{"compound": "wet-chemical oxidation by aqueous HO2⁻ of the Si-Si bond of Si(OH)F-Si on a Si(100)-like edge of a 10-atom Si cage cluster passivated with H", "system": "3 further explicit waters, etchant at 1 mol/L, multistep oxidation", "method": "ωB97M-V/SMD//B3LYP-D4", "remark": "this method missed its lab check", "electronic energy of the reactant complex relative to the isolated reactants [kJ mol⁻¹]": -86.7, "ΔE_elec of the intermediate (adduct) vs. separated reactants [kJ mol⁻¹]": -103.8, "electronic energy of the second transition state relative to the separated reactants (Si-O forms, Si-Si breaks, O-O breaks and H transfer) [kJ/mol]": -74.8, "electronic energy of the exit-channel complex relative to the separated-reactant asymptote [kJ mol⁻¹]": -605.1}
{"compound": "Si-N bond-breaking step for H-rich SiN_x:H or polysilazane (cluster model SiH3-NHSiH3) reacting with the HF/H3O⁺ pair in water", "system": "3 further explicit waters, etchant at 1 mol/L, its parts already together, associative path", "method": "ωB97M-V/SMD//B3LYP-D4", "remark": "this method missed its lab check", "electronic energy of the reactant complex relative to the isolated reactants [kJ mol⁻¹]": -37.8, "electronic energy of TS1 (Si–F bond formation and H transfer) relative to the separated reactants [kJ mol⁻¹]": -38.0, "ΔE_elec of the intermediate (adduct) vs. separated reactants [kJ mol⁻¹]": -94.2, "electronic energy of the second saddle point (Si-N breaking) relative to the separated-reactant asymptote [kJ mol⁻¹]": -72.6, "electronic energy of the exit-channel complex relative to the separated-reactant asymptote [kJ mol⁻¹]": -114.0}
{"compound": "Si–N bond-breaking reaction of Si(NHSiH3)2(OH)-NHSiH3 (a cluster representing silicon nitride) with HF and H3PO4 in water", "system": "3 further explicit waters, etchant at 1 mol/L, its parts already together, associative path", "method": "ωB97M-V/SMD//B3LYP-D4", "remark": "this method missed its lab check", "electronic energy of the reactant complex relative to the isolated reactants [kJ mol⁻¹]": -33.5, "electronic energy of the first transition state (Si-O bond formation) relative to the separated reactants [kJ mol⁻¹]": -27.3, "electronic energy of the first intermediate (adduct) relative to the separated reactants [kJ mol⁻¹]": -63.3, "electronic energy of the second saddle point (H transfer) relative to the separated-reactant asymptote [kJ mol⁻¹]": -49.6, "electronic energy of the second intermediate (adduct) relative to the isolated reactants [kJ mol⁻¹]": -73.1, "electronic energy of the third transition state relative to the separated reactants (Si-F forms and 2 H transfers) [kJ/mol]": -54.7}
{"compound": "Si–N bond rupture upon HF attack on the silicon nitride model compound Si(NH2)2(OH)-N(SiH3)2 in aqueous media", "system": "3 further explicit waters, etchant at 1 mol/L, associative path", "method": "ωB97M-V/SMD//B3LYP-D4", "remark": "this method missed its lab check", "electronic energy of the reactant complex relative to the isolated reactants [kJ mol⁻¹]": -63.1, "electronic energy of the first transition state (Si-F bond formation) relative to the separated reactants [kJ mol⁻¹]": -46.6, "electronic energy of the first intermediate (adduct) relative to the separated reactants [kJ mol⁻¹]": -103.1, "electronic energy of the second saddle point (H transfer) relative to the separated-reactant asymptote [kJ mol⁻¹]": -54.8, "electronic energy of the second intermediate (adduct) relative to the isolated reactants [kJ mol⁻¹]": -64.0, "electronic energy of the third transition state relative to the separated reactants (Si-O forms and H transfer) [kJ/mol]": -59.8}
{"compound": "aqueous reaction Si(NH2)3-NHSi(NH2)3 + OH⁻ (Si–N scission, SiN_x cluster model)", "system": "3 further explicit waters, etchant at 1 mol/L, associative path", "method": "ωB97M-V/SMD//B3LYP-D4", "remark": "this method missed its lab check", "electronic energy of the reactant complex relative to the isolated reactants [kJ mol⁻¹]": -48.1, "electronic energy of the first transition state (Si-O bond formation) relative to the separated reactants [kJ mol⁻¹]": -13.2, "electronic energy of the first intermediate (adduct) relative to the separated reactants [kJ mol⁻¹]": -50.2, "electronic energy of the second saddle point (H transfer) relative to the separated-reactant asymptote [kJ mol⁻¹]": -44.4, "electronic energy of the second intermediate (adduct) relative to the isolated reactants [kJ mol⁻¹]": -71.3, "ΔE(TS3, H transfer) relative to isolated reactants [kJ mol⁻¹]": -9.7}
{"compound": "Si–N bond rupture upon HCl attack on the silicon nitride model compound SiF3-N(SiH3)2 in aqueous media", "system": "3 further explicit waters, etchant at 1 mol/L, its parts already together, associative path", "method": "ωB97M-V/SMD//B3LYP-D4", "remark": "this method missed its lab check", "electronic energy of the reactant complex relative to the isolated reactants [kJ mol⁻¹]": -25.0, "electronic energy of the first transition state (Si-O bond formation) relative to the separated reactants [kJ mol⁻¹]": -14.1, "electronic energy of the first intermediate (adduct) relative to the separated reactants [kJ mol⁻¹]": -24.7, "electronic energy of the second saddle point (H transfer) relative to the separated-reactant asymptote [kJ mol⁻¹]": 1.8, "electronic energy of the second intermediate (adduct) relative to the isolated reactants [kJ mol⁻¹]": -23.7, "ΔE(TS3, H transfer) relative to isolated reactants [kJ mol⁻¹]": 1.3}
{"compound": "the aqueous cleavage of the Si-O bond of Si(CH2Cl)(OH)2-OSiH3 (a cluster model of a low-k film or a silane's monolayer) by water (helped by H3PO4)", "system": "3 further explicit waters, etchant at 1 mol/L, associative path", "method": "ωB97M-V/SMD//B3LYP-D4", "remark": "this method missed its lab check", "electronic energy of the reactant complex relative to the isolated reactants [kJ mol⁻¹]": -51.5, "electronic energy of TS1 (Si–O bond formation and H transfer) relative to the separated reactants [kJ mol⁻¹]": 9.1, "ΔE_elec of the intermediate (adduct) vs. separated reactants [kJ mol⁻¹]": 9.6, "ΔE(TS2, Si–O cleavage + H transfer) vs. separated reactants [kJ mol⁻¹]": 21.7, "electronic energy of the exit-channel complex relative to the separated-reactant asymptote [kJ mol⁻¹]": -30.2}
{"compound": "the aqueous cleavage of the Si-Sb bond of SiH2(OH)-SbH2 (a cluster model of antimony-doped silicon) by OH⁻", "system": "3 further explicit waters, etchant at 1 mol/L, associative path", "method": "ωB97M-V/SMD//B3LYP-D4", "remark": "this method missed its lab check", "electronic energy of the reactant complex relative to the isolated reactants [kJ mol⁻¹]": -74.4, "electronic energy of the first transition state (Si-O bond formation) relative to the separated reactants [kJ mol⁻¹]": -27.7, "electronic energy of the first intermediate (adduct) relative to the separated reactants [kJ mol⁻¹]": -68.4, "electronic energy of the second saddle point (Si-Sb breaking) relative to the separated-reactant asymptote [kJ mol⁻¹]": -67.3, "electronic energy change from the isolated reactants to the second intermediate (bond cleaved, center bearing a new group) [kJ mol⁻¹]": -124.5, "ΔE(TS3, H transfer) relative to isolated reactants [kJ mol⁻¹]": -78.2}
{"compound": "aqueous oxidation of the Si-Si bond of Si(OH)-Si across the dimer of a nine-atom cage cut from Si(100) and capped with H (a cluster model of silicon) by H2O2", "system": "3 further explicit waters, etchant at 1 mol/L, multistep oxidation", "method": "ωB97M-V/SMD//B3LYP-D4", "remark": "this method missed its lab check", "electronic energy of the reactant complex relative to the isolated reactants [kJ mol⁻¹]": -39.2, "electronic energy of TS1 (Si–O bond formation and H transfer) relative to the separated reactants [kJ mol⁻¹]": 20.1, "ΔE_elec of the intermediate (adduct) vs. separated reactants [kJ mol⁻¹]": 16.8, "electronic energy of the second transition state relative to the separated reactants (Si-O forms, Si-Si breaks, O-O breaks and 2 H transfers) [kJ/mol]": 37.9, "electronic energy of the exit-channel complex relative to the separated-reactant asymptote [kJ mol⁻¹]": -549.0}
{"compound": "aqueous cleavage of the Ge-O bond of Ge(GeH3)3-OH (a cluster model of germanium) by H2O2 (keeping its O-O bond)", "system": "3 further explicit waters, etchant at 1 mol/L, associative path", "method": "ωB97M-V/SMD//B3LYP-D4", "remark": "this method missed its lab check", "electronic energy of the reactant complex relative to the isolated reactants [kJ mol⁻¹]": -39.0, "electronic energy change from the isolated reactants to the first TS (germanium–oxygen bond formation and 2 hydrogen transfers) [kJ mol⁻¹]": 45.6, "ΔE_elec of the intermediate (adduct) vs. separated reactants [kJ mol⁻¹]": 44.5, "electronic energy change from the separated reactants to the second transition state, in which the Ge–O bond is cleaved and 2 H transfers take place [kJ mol⁻¹]": 45.1, "electronic energy of the exit-channel complex relative to the separated-reactant asymptote [kJ mol⁻¹]": -42.4}
{"compound": "Si–Ge bond cleavage in SiH(GeH3)(SiH3)-GeH3 (a cluster model of SiGe) by HF in aqueous solution", "system": "3 further explicit waters, etchant at 1 mol/L, associative path", "method": "ωB97M-V/SMD//B3LYP-D4", "remark": "this method missed its lab check", "electronic energy of the reactant complex relative to the isolated reactants [kJ mol⁻¹]": -24.3, "electronic energy change from the isolated reactants to the first TS (silicon–fluorine bond formation and 2 hydrogen transfers) [kJ mol⁻¹]": 31.0, "electronic energy of the first intermediate (adduct) relative to the separated reactants [kJ mol⁻¹]": 30.4, "electronic energy of the second saddle point (Si-Ge breaking) relative to the separated-reactant asymptote [kJ mol⁻¹]": 60.4, "electronic energy change from the isolated reactants to the second intermediate (bond cleaved, center bearing a new group) [kJ mol⁻¹]": 51.4, "ΔE(TS3, H transfer) relative to isolated reactants [kJ mol⁻¹]": 55.0}
{"compound": "aqueous silicon nitride etch step in which water breaks the Si-N bond of the model cluster Si(OH)3-N(SiH3)2 with the help of ethylene diamine", "system": "3 further explicit waters, etchant at 1 mol/L, associative path", "method": "ωB97M-V/SMD//B3LYP-D4", "remark": "this method missed its lab check", "electronic energy of the reactant complex relative to the isolated reactants [kJ mol⁻¹]": -68.9, "electronic energy of TS1 (Si–O bond formation and H transfer) relative to the separated reactants [kJ mol⁻¹]": -19.5, "electronic energy of the first intermediate (adduct) relative to the separated reactants [kJ mol⁻¹]": -52.4, "electronic energy of the second saddle point (H transfer) relative to the separated-reactant asymptote [kJ mol⁻¹]": -7.4, "electronic energy of the second intermediate (adduct) relative to the isolated reactants [kJ mol⁻¹]": -27.4, "electronic energy change from the separated reactants to the third transition state, in which the Si–N bond is cleaved and H is transferred [kJ mol⁻¹]": -15.2}
{"compound": "aqueous cleavage of the Si-O bond of SiH2(SiH3)-OH (a cluster model of silicon) by F⁻", "system": "3 further explicit waters, etchant at 1 mol/L, associative path", "method": "ωB97M-V/SMD//B3LYP-D4", "remark": "this method missed its lab check", "electronic energy of the reactant complex relative to the isolated reactants [kJ mol⁻¹]": -43.6, "ΔE_elec of the intermediate (adduct) vs. separated reactants [kJ mol⁻¹]": -40.9, "electronic energy of the exit-channel complex relative to the separated-reactant asymptote [kJ mol⁻¹]": -41.0}
{"compound": "aqueous-phase scission of the Si-C linkage by HF2⁻ in the Si(CH3)3-CH3 cluster representing an organosilicate low-κ dielectric", "system": "3 further explicit waters, etchant at 1 mol/L, direct path with no adduct", "method": "ωB97M-V/SMD//B3LYP-D4", "remark": "this method missed its lab check", "electronic energy of the reactant complex relative to the isolated reactants [kJ mol⁻¹]": -20.0, "electronic energy of the transition state relative to the separated reactants (Si-F forms, Si-C breaks and H transfer) [kJ/mol]": 120.2, "electronic energy of the exit-channel complex relative to the separated-reactant asymptote [kJ mol⁻¹]": -111.9}
{"compound": "aqueous Si–O hydrolysis (cluster: SiF3-OSiH3, model for: SiO2, reagent: H2O, assisting species: HF)", "system": "3 further explicit waters, etchant at 1 mol/L, associative path", "method": "ωB97M-V/SMD//B3LYP-D4", "remark": "this method missed its lab check", "electronic energy of the reactant complex relative to the isolated reactants [kJ mol⁻¹]": -27.3, "electronic energy of the first transition state (Si-O bond formation) relative to the separated reactants [kJ mol⁻¹]": -21.9, "electronic energy of the first intermediate (adduct) relative to the separated reactants [kJ mol⁻¹]": -44.1, "ΔE(TS2, 2 H transfers) relative to separated reactants [kJ mol⁻¹]": -37.4, "electronic energy of the second intermediate (adduct) relative to the isolated reactants [kJ mol⁻¹]": -47.3, "third transition-state electronic energy for 2 hydrogen transfers, referenced to infinitely separated reactants [kJ mol⁻¹]": -21.9}
{"compound": "cleavage of the Si–O bond in the Ga silicate model cluster Si(OH)3-OGa(OH)2(H2O) by aqueous OH⁻", "system": "3 further explicit waters, etchant at 1 mol/L, associative path", "method": "ωB97M-V/SMD//B3LYP-D4", "remark": "this method missed its lab check; includes the metal's uptake of water; the metal may hold too few waters; forms with a further bridge, which can be much lower, were left out", "electronic energy of the reactant complex relative to the isolated reactants [kJ mol⁻¹]": -161.8, "electronic energy change from the isolated reactants to the first TS (silicon–oxygen bond formation and 2 hydrogen transfers) [kJ mol⁻¹]": -50.5, "ΔE_elec of the intermediate (adduct) vs. separated reactants [kJ mol⁻¹]": -114.2, "electronic energy of the second saddle point (Si-O breaking) relative to the separated-reactant asymptote [kJ mol⁻¹]": -102.3, "electronic energy of the exit-channel complex relative to the separated-reactant asymptote [kJ mol⁻¹]": -140.7}
{"compound": "Sn–O bond cleavage in Sn(OH)3-OSn(OH)3 (a cluster model of SnO2) by HF2⁻ in aqueous solution", "system": "3 further explicit waters, etchant at 1 mol/L, a path on which the metal first binds the new group", "method": "ωB97M-V/SMD//B3LYP-D4", "remark": "this method missed its lab check; includes the metal's uptake of water; the metal may hold too few waters; forms with a further bridge, which can be much lower, were left out", "electronic energy of the reactant complex relative to the isolated reactants [kJ mol⁻¹]": -130.4, "electronic energy of TS1 (Sn–F bond formation and H transfer) relative to the separated reactants [kJ mol⁻¹]": -119.2, "electronic energy of the first intermediate (bond intact, new non-water ligand on the metal) relative to the separated reactants [kJ mol⁻¹]": -181.1, "electronic energy of the second transition state relative to the separated reactants (Sn-F forms and H transfer) [kJ/mol]": -141.3, "IM2 electronic energy vs. isolated reactants (non-water ligand added to metal, target bond unbroken) [kJ mol⁻¹]": -221.4, "electronic energy of the tin–oxygen bond cleavage transition state (TS3) referenced to the infinitely separated reactants [kJ mol⁻¹]": -170.3}
{"compound": "Al–O bond cleavage in Al(OH)F(H2O)-OAl(OH)2(H2O) (a cluster model of Al2O3) by H3PO4 in aqueous solution", "system": "3 further explicit waters, etchant at 1 mol/L, a path on which the metal first binds the new group", "method": "ωB97M-V/SMD//B3LYP-D4", "remark": "this method missed its lab check; includes the metal's uptake of water; the metal may hold too few waters; forms with a further bridge, which can be much lower, were left out", "electronic energy of the reactant complex relative to the isolated reactants [kJ mol⁻¹]": -102.1, "electronic energy of the first transition state (Al-O bond formation) relative to the separated reactants [kJ mol⁻¹]": -82.5, "Eel(intermediate) − Eel(separated reactants) with the bond intact and a new non-H2O ligand on the metal [kJ mol⁻¹]": -148.3, "ΔE(TS2, Al–O cleavage + H transfer) vs. separated reactants [kJ mol⁻¹]": -89.6, "electronic energy of the exit-channel complex relative to the separated-reactant asymptote [kJ mol⁻¹]": -104.5}
{"compound": "In–O bond cleavage in In(OH)2(H2O)-OIn(OH)2(H2O) (a cluster model of In2O3) by HF2⁻ in aqueous solution", "system": "3 further explicit waters, etchant at 1 mol/L, a path on which the metal first binds the new group", "method": "ωB97M-V/SMD//B3LYP-D4", "remark": "this method missed its lab check; includes the metal's uptake of water; the metal may hold too few waters; forms with a further bridge, which can be much lower, were left out", "electronic energy of the reactant complex relative to the isolated reactants [kJ mol⁻¹]": -115.3, "electronic energy of the first transition state (In-F bond formation) relative to the separated reactants [kJ mol⁻¹]": -111.3, "electronic energy of the first intermediate (bond intact, new non-water ligand on the metal) relative to the separated reactants [kJ mol⁻¹]": -157.5, "TS2 electronic energy referenced to the free reactants (In-F bond-forming step) [kJ mol⁻¹]": -135.5, "IM2 electronic energy vs. isolated reactants (non-water ligand added to metal, target bond unbroken) [kJ mol⁻¹]": -171.5, "electronic energy of the indium–oxygen bond cleavage transition state (TS3) referenced to the infinitely separated reactants [kJ mol⁻¹]": -130.3}
{"compound": "cleavage of the Si–H bond in the SiH(SiH3)2–H cluster model of silicon by F⁻ in aqueous solution", "system": "no further explicit waters, etchant at 1 mol/L", "method": "ωB97M-V/SMD//B3LYP-D4", "remark": "this method missed its lab check; with so few waters the separated reactants lie too high, so the etchant seems too reactive", "electronic energy of the reactant complex relative to the isolated reactants [kJ mol⁻¹]": -2.4, "electronic energy of the exit-channel complex relative to the separated-reactant asymptote [kJ mol⁻¹]": 46.2}
{"compound": "the aqueous cleavage of the Zn-O bond of Zn(OH)(H2O)2-OIn(OH)2(H2O) (a cluster model of an oxide of In, Ga, Zn or Sn, such as IGZO or ITO) by F⁻", "system": "3 further explicit waters, etchant at 1 mol/L, a path on which the metal first binds the new group", "method": "ωB97M-V/SMD//B3LYP-D4", "remark": "this method missed its lab check; includes the metal's uptake of water; the metal may hold too few waters; forms with a further bridge, which can be much lower, were left out", "electronic energy of the reactant complex relative to the isolated reactants [kJ mol⁻¹]": -81.2, "electronic energy of the first transition state (Zn-F bond formation) relative to the separated reactants [kJ mol⁻¹]": -68.3, "Eel(intermediate) − Eel(separated reactants) with the bond intact and a new non-H2O ligand on the metal [kJ mol⁻¹]": -97.4, "electronic energy of the second saddle point (Zn-O breaking) relative to the separated-reactant asymptote [kJ mol⁻¹]": -57.2, "electronic energy of the exit-channel complex relative to the separated-reactant asymptote [kJ mol⁻¹]": -62.5}
{"compound": "Ti–O bond cleavage by HCl in the titanium silicate cluster model Ti(OH)3-OSi(OH)3 in aqueous solution", "system": "3 further explicit waters, etchant at 1 mol/L, its parts already together, a path on which the metal first binds the new group", "method": "ωB97M-V/SMD//B3LYP-D4", "remark": "this method missed its lab check; includes the metal's uptake of water; the metal may hold too few waters; forms with a further bridge, which can be much lower, were left out", "electronic energy of the reactant complex relative to the isolated reactants [kJ mol⁻¹]": -95.4, "electronic energy of the first transition state (Ti-Cl bond formation) relative to the separated reactants [kJ mol⁻¹]": -82.5, "electronic energy of the first intermediate (bond intact, new non-water ligand on the metal) relative to the separated reactants [kJ mol⁻¹]": -105.9, "electronic energy of the second saddle point (H transfer) relative to the separated-reactant asymptote [kJ mol⁻¹]": -56.2, "IM2 electronic energy vs. isolated reactants (non-water ligand added to metal, target bond unbroken) [kJ mol⁻¹]": -65.4, "electronic energy of the titanium–oxygen bond cleavage transition state (TS3) referenced to the infinitely separated reactants [kJ mol⁻¹]": -49.3}
{"compound": "Si–Ge bond oxidation in Si(GeH3)3-GeH3 (SiGe cluster model) by aqueous H2O2", "system": "3 further explicit waters, etchant at 1 mol/L, multistep oxidation", "method": "ωB97M-V/SMD//B3LYP-D4", "remark": "this method missed its lab check", "electronic energy of the reactant complex relative to the isolated reactants [kJ mol⁻¹]": -23.0, "electronic energy change from the isolated reactants to the first TS (silicon–oxygen bond formation and 2 hydrogen transfers) [kJ mol⁻¹]": 61.8, "ΔE_elec of the intermediate (adduct) vs. separated reactants [kJ mol⁻¹]": 59.8, "electronic energy of the second transition state relative to the separated reactants (Ge-O forms, Si-Ge breaks and O-O breaks) [kJ/mol]": 84.4, "electronic energy of the exit-channel complex relative to the separated-reactant asymptote [kJ mol⁻¹]": -439.9}
{"compound": "the aqueous cleavage of the Si-H bond of Si(SiH3)3-H (a cluster model of silicon) by OH⁻ with N(CH3)4⁺", "system": "3 further explicit waters, etchant at 1 mol/L, its parts already together, associative path", "method": "ωB97M-V/SMD//B3LYP-D4", "remark": "this method missed its lab check", "electronic energy of the reactant complex relative to the isolated reactants [kJ mol⁻¹]": -25.3, "electronic energy of the first transition state (Si-O bond formation) relative to the separated reactants [kJ mol⁻¹]": -16.8, "electronic energy of the first intermediate (adduct) relative to the separated reactants [kJ mol⁻¹]": -37.5, "electronic energy of the second saddle point (Si-H breaking) relative to the separated-reactant asymptote [kJ mol⁻¹]": 8.7, "electronic energy change from the isolated reactants to the second intermediate (bond cleaved, center bearing a new group) [kJ mol⁻¹]": 11.4, "third transition-state electronic energy for 2 hydrogen transfers, referenced to infinitely separated reactants [kJ mol⁻¹]": 28.3}
{"compound": "the aqueous cleavage of the Si-O bond of Si(OSiH3)2(CH3)-OSiH3 (a cluster model of a low-k organosilicate) by NH2O⁻", "system": "3 further explicit waters, etchant at 1 mol/L, associative path", "method": "ωB97M-V/SMD//B3LYP-D4", "remark": "this method missed its lab check", "electronic energy of the reactant complex relative to the isolated reactants [kJ mol⁻¹]": -31.8, "electronic energy of the first transition state (Si-O bond formation) relative to the separated reactants [kJ mol⁻¹]": -13.4, "ΔE_elec of the intermediate (adduct) vs. separated reactants [kJ mol⁻¹]": -68.3, "electronic energy of the second saddle point (Si-O breaking) relative to the separated-reactant asymptote [kJ mol⁻¹]": -27.4, "electronic energy of the exit-channel complex relative to the separated-reactant asymptote [kJ mol⁻¹]": -51.7}
{"compound": "Zr-N bond-breaking reaction in wet etching of an oxidized zirconium nitride surface (modeled as the cluster Zr(OH)3-NH2) by aqueous HCl", "system": "3 further explicit waters, etchant at 1 mol/L, its parts already together, a path on which the metal first binds the new group", "method": "ωB97M-V/SMD//B3LYP-D4", "remark": "this method missed its lab check; includes the metal's uptake of water; the metal may hold too few waters", "electronic energy of the reactant complex relative to the isolated reactants [kJ mol⁻¹]": -194.5, "electronic energy of the first transition state (Zr-Cl bond formation) relative to the separated reactants [kJ mol⁻¹]": -168.1, "Eel(intermediate) − Eel(separated reactants) with the bond intact and a new non-H2O ligand on the metal [kJ mol⁻¹]": -195.6, "electronic energy of the second saddle point (Zr-N breaking) relative to the separated-reactant asymptote [kJ mol⁻¹]": -140.8, "electronic energy of the exit-channel complex relative to the separated-reactant asymptote [kJ mol⁻¹]": -190.1}
{"compound": "Si-N bond-breaking step in wet etching of hydrogen-rich nitride or polysilazane by aqueous OH⁻ (cluster model SiH2(NH2)-NHSiH3)", "system": "3 further explicit waters, etchant at 1 mol/L, associative path", "method": "ωB97M-V/SMD//B3LYP-D4", "remark": "this method missed its lab check", "electronic energy of the reactant complex relative to the isolated reactants [kJ mol⁻¹]": -34.1, "electronic energy of TS1 (Si–O bond formation and H transfer) relative to the separated reactants [kJ mol⁻¹]": -20.1, "ΔE_elec of the intermediate (adduct) vs. separated reactants [kJ mol⁻¹]": -64.6, "electronic energy change from the separated reactants to the second transition state, in which the Si–N bond is cleaved and 2 H transfers take place [kJ mol⁻¹]": -21.3, "electronic energy of the exit-channel complex relative to the separated-reactant asymptote [kJ mol⁻¹]": -87.7}
{"compound": "aqueous reaction Si(OH)3-NH2 + H2F3⁻ (Si–N scission, SiN_x cluster model)", "system": "3 further explicit waters, etchant at 1 mol/L, associative path", "method": "ωB97M-V/SMD//B3LYP-D4", "remark": "this method missed its lab check", "electronic energy of the reactant complex relative to the isolated reactants [kJ mol⁻¹]": -84.8, "electronic energy of TS1 (Si–F bond formation and H transfer) relative to the separated reactants [kJ mol⁻¹]": -63.1, "ΔE_elec of the intermediate (adduct) vs. separated reactants [kJ mol⁻¹]": -126.9, "electronic energy of the second saddle point (Si-N breaking) relative to the separated-reactant asymptote [kJ mol⁻¹]": -104.7, "electronic energy of the exit-channel complex relative to the separated-reactant asymptote [kJ mol⁻¹]": -166.0}
{"compound": "Si–O bond cleavage in Si(OSiH3)(OH)F-OSiH3 (a cluster model of SiO2) by HF2⁻ in aqueous solution", "system": "3 further explicit waters, etchant at 1 mol/L, associative path", "method": "ωB97M-V/SMD//B3LYP-D4", "remark": "this method missed its lab check", "electronic energy of the reactant complex relative to the isolated reactants [kJ mol⁻¹]": -45.5, "electronic energy change from the isolated reactants to the first TS (silicon–fluorine bond formation and 2 hydrogen transfers) [kJ mol⁻¹]": -40.2, "ΔE_elec of the intermediate (adduct) vs. separated reactants [kJ mol⁻¹]": -66.6, "ΔE(TS2, Si–O cleavage + H transfer) vs. separated reactants [kJ mol⁻¹]": -29.5, "electronic energy of the exit-channel complex relative to the separated-reactant asymptote [kJ mol⁻¹]": -80.9}
{"compound": "In–O bond cleavage in In(OH)F(H2O)-OIn(OH)2(H2O) (a cluster model of In2O3) by HF2⁻ in aqueous solution", "system": "3 further explicit waters, etchant at 1 mol/L, a path on which the metal first binds the new group", "method": "ωB97M-V/SMD//B3LYP-D4", "remark": "this method missed its lab check; includes the metal's uptake of water; the metal may hold too few waters; forms with a further bridge, which can be much lower, were left out", "electronic energy of the reactant complex relative to the isolated reactants [kJ mol⁻¹]": -159.6, "electronic energy of the first transition state relative to the separated reactants (In-F forms and In-O breaks) [kJ/mol]": -125.8, "Eel(intermediate) − Eel(separated reactants) with the bond intact and a new non-H2O ligand on the metal [kJ mol⁻¹]": -176.7, "electronic energy of the second saddle point (In-O breaking) relative to the separated-reactant asymptote [kJ mol⁻¹]": -132.7, "electronic energy of the exit-channel complex relative to the separated-reactant asymptote [kJ mol⁻¹]": -135.6}
{"compound": "the aqueous cleavage of the Si-N bond of Si(OH)3-NH2 (a cluster model of silicon nitride) by OH⁻", "system": "4 further explicit waters, etchant at 1 mol/L, associative path", "method": "ωB97M-V/SMD//B3LYP-D4", "remark": "this method missed its lab check", "electronic energy of the reactant complex relative to the isolated reactants [kJ mol⁻¹]": -85.8, "electronic energy of TS1 (Si–O bond formation and H transfer) relative to the separated reactants [kJ mol⁻¹]": -26.5, "electronic energy of the first intermediate (adduct) relative to the separated reactants [kJ mol⁻¹]": -76.7, "electronic energy of the second saddle point (H transfer) relative to the separated-reactant asymptote [kJ mol⁻¹]": -47.8, "electronic energy of the second intermediate (adduct) relative to the isolated reactants [kJ mol⁻¹]": -79.3, "ΔE(TS3, H transfer) relative to isolated reactants [kJ mol⁻¹]": -69.1}
{"compound": "aqueous reaction SiF3-NHSiH3 + HF2⁻ (Si–N scission, SiN_x cluster model)", "system": "no further explicit waters, etchant at 1 mol/L, associative path", "method": "ωB97M-V/SMD//B3LYP-D4", "remark": "this method missed its lab check; with so few waters the separated reactants lie too high, so the etchant seems too reactive", "electronic energy of the reactant complex relative to the isolated reactants [kJ mol⁻¹]": -24.0, "electronic energy of the first transition state (Si-F bond formation) relative to the separated reactants [kJ mol⁻¹]": -23.1, "electronic energy of the first intermediate (adduct) relative to the separated reactants [kJ mol⁻¹]": -84.9, "electronic energy of the second transition state relative to the separated reactants (Si-F forms and H transfer) [kJ/mol]": -50.8, "electronic energy of the second intermediate (adduct) relative to the isolated reactants [kJ mol⁻¹]": -169.2, "electronic energy of the exit-channel complex relative to the separated-reactant asymptote [kJ mol⁻¹]": -125.3}